Computed values

| crystal | space group | case | functional | remark | result | lab value |
|---|---|---|---|---|---|---|
| ZrNi8Zn3 | P3m1 | neutral point defect V(Ni) (site 1 of 4), 36-atom host supercell, chemical potentials taken from the elemental phases | LDA | doubtful: it includes the strain energy of another functional's geometry | defect formation energy 1.68 eV | - |
| Sc3O | P63/mcm | neutral point defect V(Sc), Sc-rich limit, 24-atom supercell | PET-MAD-S 1.6 (machine-learned potential) | - | defect formation energy 2.03 eV | - |
| DyAl2Si2 | P-3m1 | - | MS-B86bl | not the ground state | density of states within about 0.2 eV of the Fermi level 1.114 states/eV per atom; spin polarisation near the Fermi level -80.59 %; largest spin moment on one atom 4.588 μB | - |
| orthorhombic InVO4 | - | point defect Se(V), substitution level 1/6 | HSE06 | - | theoretical widest gap near the Fermi level 1.818 eV; theoretical gap between filled and empty levels 1.818 eV; net spin moment of the cell 1 μB; largest spin moment on one atom 0.250 μB | - |
| InAl7PAs7 | Cm | neutral P-on-As antisite (site 4 of 5), 32-atom cell, from the pure elements | PET-MAD-S 1.6+D3(BJ) (machine-learned potential) | - | defect formation energy -0.15 eV | - |
| InGa2BAs4(0 1 0) surface | Cm | 3.9 Å thick film | HSE03 | - | ionization potential 5.64 eV | - |
| Ge2Te3 | R-3m | (11-20) surface, 10.1 Å film | PBEsol | - | work function 4.89 eV | - |
| tetragonal KN3 | I4/mcm | - | LDA | - | energy of formation -0.65 eV per atom | formation enthalpy = -0.33 kcal/mol, or -0.00358 eV/atom |